Calculated properties

formula	space group	method	result
Au<sub>4</sub>Pt<sub>3</sub>Ca<sub>2</sub>	No. 69	DFT (r2SCAN)	E<sub>f</sub> -0.67 eV per atom
SnCaS<sub>3</sub>	No. 62	DFT (r2SCAN)	m<sub>h</sub>* along b 0.55 mₑ; m<sub>h</sub>* (∥ a) 0.61 mₑ; effective mass of holes in the c direction 22 mₑ